Simulation summary

With HSE06 on r²SCAN geometries, we obtain for an O atom (bonded to 1 In and 3 Zn; 3.60 Å from the defect) at an O vacancy (charge +2; the missing O was bonded to 2 In and 2 Zn; nearest metals Zn at 2.3 Å, Zn at 3.1 Å, In at 3.1 Å and In at 3.2 Å) in amorphous InGaZnO4 of low density (5.24 g/cm³) (remark: such values missed their lab check; a learned potential made the glass) a ¹⁷O NMR quadrupolar coupling parameter C_Q of -4.95 MHz.